Calculated properties

At the r2SCAN+rVV10 level, Cu2MnSiS3Te in Cm (remark: not the ground state; doubtful) shows a harmonic mean of the directional hole effective masses of 0.427 m_0. At the TASK level, BaMg2AsBi in P3m1 shows a harmonic mean of the directional hole effective masses of 0.293 m_0. At the r2SCAN+D3(BJ) level, Sn4GeS4Se6 in P3m1 (remark: doubtful: the gap is so narrow that the bands may be inverted) shows a harmonic mean of the directional hole effective masses of 0.593 m_0. At the SCAN+rVV10 level, Mg$_{2}$Cd$_{3}$Se$_{3}$S$_{2}$ in Cm shows a harmonic mean of the directional hole effective masses of 0.443 m_0. According to PBEsol, Pb$_{4}$HgS$_{3}$Se$_{2}$ in R3m has a harmonic mean of the directional hole effective masses of 0.346 m_0. At the r2SCAN level, CsZnSbBr$_{6}$ in P312 (remark: doubtful) shows a harmonic mean of the directional hole effective masses of 5.914 m_0. According to PBEsol+D3(BJ)+SOC, Ca$_{2}$CdZnTe$_{2}$Se$_{2}$ in Pmm2 (remark: doubtful) has a harmonic mean of the directional hole effective masses of 1.163 m_0. At the PBEsol level, GaAl$_{4}$As$_{2}$N$_{3}$ in C2 shows a harmonic mean of the directional hole effective masses of 1.010 m_0. According to PBEsol+SOC, Na$_{2}$AuBr in Fm-3m has a harmonic mean of the directional hole effective masses of 0.297 m_0. At the r2SCAN+D4+SOC level, AgCu$_{2}$PSe$_{4}$ in I-42m shows a harmonic mean of the directional hole effective masses of 0.191 m_0. According to r2SCAN+SOC, LiCuInAlS$_{4}$ in I-4 has a harmonic mean of the directional hole effective masses of 1.235 m_0. According to LDA, Sr$_{3}$Sc$_{2}$Ag$_{2}$O$_{5}$Se$_{2}$ in I4/mmm has a harmonic mean of the directional hole effective masses of 0.681 m_0. According to OFR2, Al$_{2}$InGaTe$_{2}$SeS in Cm has a harmonic mean of the directional hole effective masses of 0.472 m_0. According to LDA, KNaZrCl$_{6}$ in I-4 has a harmonic mean of the directional hole effective masses of 1.234 m_0 and a highest zone-center phonon frequency of the computed cell of 341.3 1/cm. According to PBEsol, Li$_{3}$CuCl$_{4}$ in R3m has a harmonic mean of the directional hole effective masses of 1.392 m_0, a shear modulus (VRH average) of 8.94 GPa, a polycrystalline Young's modulus (Hill) of 24.55 GPa, an elastic tensor component C$_{11}$ of 49.80 GPa and an elastic tensor component C$_{12}$ of 28.18 GPa. According to r2SCAN, B$_{4}$P$_{2}$AsSb in P-4m2 has a harmonic mean of the directional hole effective masses of 0.240 m_0. According to r2SCAN, Mg$_{2}$Zn$_{3}$Se$_{2}$Te$_{3}$ in R3m has a harmonic mean of the directional hole effective masses of 0.313 m_0. At the PBEsol level, MgCdZn$_{2}$O$_{4}$ in P-42m shows a harmonic mean of the directional hole effective masses of 0.481 m_0, a shear modulus (VRH average) of 32.50 GPa, a polycrystalline Young's modulus (Hill) of 89.84 GPa, an elastic tensor component C$_{11}$ of 149.5 GPa and an elastic tensor component C$_{12}$ of 117.1 GPa. At the r2SCAN level, Ag$_{2}$Al$_{2}$S$_{2}$TeSe in P1 shows a harmonic mean of the directional hole effective masses of 0.488 m_0. At the PBEsol level, CdZn6Se7 in R3m shows a harmonic mean of the directional hole effective masses of 0.336 m_0. At the r2SCAN level, AsTeF in P63mc shows a harmonic mean of the directional hole effective masses of 0.710 m_0. According to vdW-DF2, PbAg2Se2 in P-3m1 (remark: doubtful) has a harmonic mean of the directional hole effective masses of 0.858 m_0. According to LDA, Ba2Lu2O5 in P4/mmm (remark: doubtful) has a harmonic mean of the directional hole effective masses of 0.921 m_0. At the PBEsol level, MgGa$_{2}$SnN$_{4}$ in Pmm2 (remark: doubtful) shows a harmonic mean of the directional hole effective masses of 1.208 m_0.